{"formula": "sellaite (MgF₂)", "case": "Zn substituting for Mg", "xc": "r²SCAN", "distance from the Zn atom to its nearest neighbour, F (charge +1) [Å]": 1.87, "displacement of the Zn atom from the lattice site (charge +1) [Å]": 0.00, "distance from the Zn atom to its nearest neighbour, F (charge -2) [Å]": 2.27, "displacement of the Zn atom from the lattice site (charge -2) [Å]": 0.81}